Computed values

PET-OMat-S (machine-learned potential) gives trigonal Ga₄PSb₃ (#156) (using the In₄PSb₃ cell parameters) (remark: without LO-TO splitting) a highest zone-center phonon frequency of 254 cm-1.
PET-OMat-S (machine-learned potential) gives orthorhombic CuLiTi₄ (#65) (remark: without LO-TO splitting) a highest zone-center phonon frequency of 440 cm-1.
PBEsol gives cubic NiTaSi (#216) ((001) in-plane biaxial strain of -1%) (remark: without LO-TO splitting) a highest zone-center phonon frequency of 321 cm-1.
WC gives KYS2 (R-3m) (-1% biaxial strain in the (11-20) plane) (remark: without LO-TO splitting) a highest zone-center phonon frequency of 276 cm-1.
r²SCAN gives ZrPdCuSn (F-43m) (remark: without LO-TO splitting) a highest zone-center phonon frequency of 168 cm-1.
PBEsol gives trigonal Sn₆STe₅ (#164) (under 4 GPa) (remark: without LO-TO splitting) a highest zone-center phonon frequency of 200 cm-1.
PBEsol predicts that tetragonal Ni₂AgMo (#119) (remark: without LO-TO splitting) has a highest zone-center phonon frequency of 259 cm-1.
r²SCAN gives rhombohedral W₂TaB₆ (#166) (-1% strain applied along the [112̄0] axis) (remark: without LO-TO splitting) a highest zone-center phonon frequency of 917 cm-1.
r²SCAN predicts that orthorhombic Pt₅Mn (#65) ((010) in-plane biaxial strain of -1%) (remark: without LO-TO splitting) has a highest zone-center phonon frequency of 216 cm-1.
PBEsol gives tetragonal AlGa₄AgSe₈ (#111) (remark: without LO-TO splitting) a highest zone-center phonon frequency of 357 cm-1.
r²SCAN predicts that trigonal SnGeSi (#156) ((0001) in-plane biaxial strain of +2%, no out-of-plane cell relaxation) (remark: without LO-TO splitting) has a highest zone-center phonon frequency of 443 cm-1.
PBEsol gives monoclinic Ti₂LaCsO₆ (#12) (remark: without LO-TO splitting) a highest zone-center phonon frequency of 804 cm-1.